1. AgLa5Te4 (space group Immm, no. 71): r²SCAN+rVV10 real relative permittivity (n² − k²) at 633 nm 0.70, ε2 at 633 nm 4.0
2. LaMgZr2 (space group P4mm, no. 99): DFT-r2SCAN nearest-neighbour Zr–Zr distance 3.14 Å, nearest-neighbour La–La distance 3.26 Å, nearest-neighbour Mg–Mg distance 3.26 Å
3. Ni8ZnZr3 (space group R3m, no. 160): DFT-r2SCAN nearest-neighbour Ni–Ni distance 2.38 Å, dNN(Ni–Zn) 2.70 Å, dNN(Zr–Ni) 2.71 Å
4. Ba6Au3Bi (space group P21/m): DFT-r2SCAN D(EF) 0.59 per eV per atom
5. CaO6PtY2 (space group P2_1/c, no. 14): DFT-r2SCAN energy separation ΔE to the next valence band 0.16 eV
6. Cr(O2)F4 (space group P-1): r²SCAN+rVV10 elastic constant C44 3.5 GPa, elastic constant C55 3.3 GPa, elastic constant C66 8.3 GPa, elastic constant C14 0.8 GPa, elastic constant C15 -0.3 GPa, elastic constant C16 0.2 GPa
7. CaF4H2 (space group Fddd, no. 70): DFT-r2SCAN electron band mass 0.59 m0
8. CdMg3Te4 (space group P-4m2, no. 115): r²SCAN+rVV10 shifted to the HSE06 gap n∞ 2.36, electronic dielectric constant 5.57, real part of the complex refractive index at 589 nm 2.54, birefringence Δn at long wavelengths 0.001, Δn at 589 nm 0.004, Abbe's number 9.4